{"compound": "HgAgOBr", "space_group": "Pmma", "method": "r2SCAN+rVV10", "crystal density [g/cc]": 7.71, "energy above the lowest-energy combination of other phases [meV per atom]": 60, "cohesive energy [eV/atom]": 2.44}
{"compound": "Be2NiB2", "space_group": "P4/mbm", "method": "PBE", "crystal density [g/cc]": 4.23, "energy above the lowest-energy combination of other phases [meV per atom]": 147, "cohesive energy [eV/atom]": 5.01, "DOS(EF) [per eV per atom]": 0.21}
{"compound": "AlMgSc", "space_group": "Cmmm", "method": "r2SCAN", "crystal density [g/cc]": 2.63, "energy above the lowest-energy combination of other phases [meV per atom]": 62, "cohesive energy [eV/atom]": 3.37, "DOS(EF) [per eV per atom]": 0.46}
{"compound": "PaOF3", "space_group": "Cmcm", "method": "r2SCAN+rVV10", "crystal density [g/cc]": 6.60, "cohesive energy [eV/atom]": 6.43}
{"compound": "BiBaCs", "space_group": "P63/mmc", "method": "r2SCAN+rVV10", "crystal density [g/cc]": 6.15, "energy above the lowest-energy combination of other phases [meV per atom]": -43, "cohesive energy [eV/atom]": 2.79}
{"compound": "NaBaBi", "space_group": "P-62m", "method": "r2SCAN+rVV10", "crystal density [g/cc]": 5.61, "energy above the lowest-energy combination of other phases [meV per atom]": -80, "cohesive energy [eV/atom]": 2.94}
{"compound": "UNS", "space_group": "P4/nmm", "method": "r2SCAN", "crystal density [g/cc]": 9.92, "energy above the lowest-energy combination of other phases [meV per atom]": -39, "cohesive energy [eV/atom]": 6.13, "DOS(EF) [per eV per atom]": 0.65}
{"compound": "MoPdO4", "space_group": "C2/c", "method": "r2SCAN", "crystal density [g/cc]": 5.56, "energy above the lowest-energy combination of other phases [meV per atom]": 36, "cohesive energy [eV/atom]": 5.05}